First-principles data

With PBE+U, we obtain for perovskite potassium nickel trifluoride (-1.2% uniaxial deformation along [110]) a largest local spin magnetic moment μ<sub>spin</sub> of 1.819 μ_B. When unstrained KNiF3 (perovskite, Pm-3m) is measured, the ordered moment is 2.2 μB (for Ni).
With DFT-PBE, we obtain for OsFe<sub>2</sub>Rh<sub>11</sub>C<sub>6</sub> (osmium iron rhodium carbide) [#8] a largest local spin magnetic moment μ<sub>spin</sub> of 1.940 μ_B.
Calculations on Be<sub>2</sub>CrO<sub>4</sub> (beryllium chromium oxide) [#55] with DFT-r2SCAN yield a largest local spin magnetic moment μ<sub>spin</sub> of 2.020 μ_B.
Calculations on K<sub>2</sub>MnNiO<sub>3</sub> (potassium manganese nickel oxide) [#19] with DFT-r2SCAN yield a largest local spin magnetic moment μ<sub>spin</sub> of 4.420 μ_B.